Calculated properties

Ir3Si [#140], tantalum-on-iridium substitution (13-fold site), 1 in every 24 substituted; DFT-r2SCAN; length of lattice vector a 5.269 Å; cell parameter along the c axis 7.988 Å; avg. dopant–NN distance (13 neighbors) 2.758 Å; ΔV_atom/V_atom 1.074 %
LuFrSe2 [#166], (11-20) face, 6.2 Å slab; DFT-r2SCAN; VBM depth below vacuum 3.9 eV
MgRuRhSi [F-43m], (110) surface, 6.3 Å film; DFT (LDA) (remark: doubtful: it includes the strain energy of another functional's geometry); γ_surf 2.1 J/m²
ZnIr2Se4 [I41/amd], P substituting for Se, 1 in 16; DFT (LDA); substitution energy E_sub 0.1 eV
Al4ZnNi [#70], tin-on-aluminum substitution, 1 in every 16 substituted; DFT-PBEsol; density of states within about 0.4 eV of the Fermi energy 0.290 states/eV per atom
MoWSe2Te2 [#8]; r2SCAN+D3(BJ); cell volume per atom 23 A^3/atom
Pt2MoW [#6], rhenium-on-molybdenum substitution (next to 2 Mo, 8 Pt and 2 W), 1 in every 8 substituted; r2SCAN+SOC; density of states within about 0.4 eV of the Fermi energy 0.725 states/eV per atom
Ir12CoNi2 [I4/m]; vdW-DF-cx; net spin moment 0.1 Bohr magnetons per atom